Q: What does r²SCAN give for the (1 0 1) surface plane of Pt1 Ru2 Ti3 (space group P4/mmm) (d_slab = 8.8 Å)?
A: The work function is 3.66 eV.

Q: What does r²SCAN give for a W_Y center (site 2 of 2) in cubic Y₂O₃ (1/16 substitution) (remark: doubtful: differences from other cells or methods may come from unequal k-meshes, smearings or other settings)?
A: The maximum local spin moment is 1.677 μ_B.

Q: What does HISS give for As substituting for Sb in EuMg2Sb2 (space group P-3m1) (25% As)?
A: The average DOS within approximately ±0.4 eV of the Fermi level is 0.001 states/eV per atom, the total spin moment ms of the cell is 14 μ_B and the maximum local spin moment is 7.000 μ_B.

Q: What does HSE give for Nb1 O4 Sb1 (space group C2/c)?
A: The Sb–neighbour distance averaged over the 8 closest atoms is 2.493 Å.

Q: What does r²SCAN give for the (11-20) surface plane of As2 Yb1 Zn2 (space group P-3m1) (d_slab = 6.2 Å) (remark: doubtful)?
A: The ionisation energy is 3.67 eV.

Q: What does r²SCAN give for a Pd_Ag center (14-fold site) in Ag6 Sn2 Sr1 (space group P4/mmm) (1/24 substitution)?
A: The ΔE_sub is -0.43 eV.

Q: What does HSE give for a neutral Mg vacancy (next to 5 Se and 1 Te) in Mg2Pb2Se3Te (space group P1) (32-atom cell)?
A: The calculated maximum bandgap in the neighbourhood of the Fermi energy is 1.527 eV and the calculated HOMO-LUMO energy gap ΔEHL is 0.000 eV.

Task: estimate the MS1 result for Sc5SiSeS3 (space group Cm) (remark: doubtful: it includes the strain energy of another functional's geometry).
Answer: alloy formation enthalpy from the I4/m parent compounds Sc₅SiSe₄ and Sc₅SiS₄ 7.302 meV per atom

Task: estimate the r²SCAN+rVV10 result for Zn2SeTe (space group I-42d).
Answer: harmonic mean of the directional hole effective masses 0.300 m_0

Q: What does HISS give for an ultrathin sheet of C2 Cu1 F6 O6 S2 (space group P-1) (1 layer thick)?
A: The calculated band gap is 5.20 eV.

Task: estimate the optPBE-vdW result for the (11-20) surface plane of Cu2 O4 Sc1 Y1 (space group P-3m1) (d_slab = 8.4 Å).
Answer: ionisation energy 4.19 eV

Q: What does r²SCAN give for the (11-20) surface plane of C3 Hf1 Nb1 V1 (space group P3m1) (d_slab = 7.8 Å)?
A: The mean nearest-neighbor separation is 2.076 Å, the vertical distance between the film's topmost and bottommost nuclei is 6.362 Å and the smallest interatomic separation is 1.914 Å.

Task: estimate the r²SCAN+SOC result for Sb substituting for Zr (6-fold site) in hexagonal ZrO (space group P-62m) (5.56% Sb).
Answer: average DOS within approximately ±0.4 eV of the Fermi level 0.108 states/eV per atom

Q: What does N12 give for a neutral Cuᵢ center in O4 V1 Zr1 (space group P2/c) (24-atom simulation cell)?
A: The total spin moment ms of the cell is 5 μ_B and the maximum local spin moment is 1.416 μ_B.

Task: estimate the HSEsol result for the (11-20) surface plane of O6 Pb3 Sn1 (space group R-3) (d_slab = 5.9 Å).
Answer: calculated minimum direct band gap 2.561 eV

Task: estimate the HSE result for a C_N center (next to 4 Al) in Al3 N5 Sc2 (space group Imm2) (1/25 substitution) (remark: doubtful).
Answer: calculated maximum bandgap in the neighbourhood of the Fermi energy 1.666 eV

Task: estimate the r²SCAN result for the (1 0 0) surface plane of Ca2 Ni2 Zn1 (space group Immm) (d_slab = 4.1 Å).
Answer: mean nearest-neighbor separation 2.531 Å, vertical distance between the film's topmost and bottommost nuclei 2.747 Å and smallest interatomic separation 2.302 Å

Task: estimate the r²SCAN+D3(BJ) result for a Te_Se center in 1T-VSe₂ (space group P-3m1) (1/18 substitution).
Answer: average DOS within approximately ±0.4 eV of the Fermi level 0.527 states/eV per atom, near-EF spin polarization 64.35 %, total spin moment ms of the cell 10.13 μ_B and maximum local spin moment 1.507 μ_B

Task: estimate the SevenNet-l3i5 (machine-learned potential) result for a Hf_Co center in cubic Laves phase NbCo₂ (1/16 substitution).
Answer: ΔE_sub 0.31 eV

Q: What does SevenNet-l3i5+D3(BJ) (machine-learned potential) give for a neutral Kr interstitial in Sn2S3Se (space group P3m1) (24-atom cell, from the pure elements)?
A: The E_form is 3.06 eV.

Task: estimate the PET-OMat-S (machine-learned potential) result for Co8 Fe1 Mn10 Ni1 (space group I4/mmm).
Answer: Voigt–Reuss–Hill shear modulus 89.44 GPa, aggregate Young's modulus Y (VRH) 226.5 GPa, maximum phonon frequency at Γ (simulation cell) 292.4 1/cm, alloy formation enthalpy from the P4/mmm parent compounds Mn₅FeCo₄ and Mn₅NiCo₄ 3.177 meV per atom, νH 0.267 and longitudinal sound velocity vl (polycrystalline) 5.895 km s⁻¹

Q: What does mBEEF give for the (11-20) surface plane of O6 Pd1 Pt1 Sr1 (space group P312) (d_slab = 7.8 Å) (remark: doubtful: it includes the strain energy of another functional's geometry)?
A: The γ_surf is 1.28 J m-2.

Task: estimate the OFR2 result for a P_Se center in Ir2 Se4 Zn1 (space group I4₁/amd) (1/16 substitution).
Answer: calculated maximum bandgap in the neighbourhood of the Fermi energy 0.553 eV and calculated HOMO-LUMO energy gap ΔEHL 0.000 eV

Q: What does r²SCAN give for a neutral Va_W center (next to 10 Si) in Ge1 Mo2 Si9 W3 (space group Fmm2) (45-atom simulation cell)?
A: The average outward displacement of the defect's nearest neighbors is -0.041 Å and the largest displacement of a host atom is 0.128 Å.